Computed values

Calculations on an O atom (bonded to 1 Ga and 2 Zn; 3.15 Å from the defect) at an O vacancy holding one H (charge +1; as H on metal; the missing O was bonded to 1 In, 1 Ga and 2 Zn; nearest metals Ga at 1.9 Å, Zn at 2.0 Å, In at 2.3 Å, Zn at 2.6 Å and Ga at 3.5 Å) in low-density amorphous InGaZnO4 (5.53 g/cm³) with r2SCAN (remark: not checked against measurements; a learned potential made the glass; without the cell's charged background, about 0.2 eV higher per unit of positive charge; with the core hole its sign may differ) yield an initial-state O 1s core-level shift (CLS) from the mean O binding energy in the defect-free film of -0.02 eV and an initial-state chemical shift of the O 1s XPS binding energy from the same atom's defect-free value of 0.11 eV.